Computed values

compound & space group & method & result \\
\hline
FeIn2Cl8 & C2/m & r2SCAN+U+rVV10 & closest In–Cl contact distance 2.33 angstrom; closest Fe–Cl contact distance 2.48 angstrom \\
MgNbZn$_6$ & P4/mmm, no. 123 & r2SCAN & real part ε$_1$ of the complex permittivity for 633 nm light -0.19; optical dielectric constant (imaginary part, 633 nm) 29 \\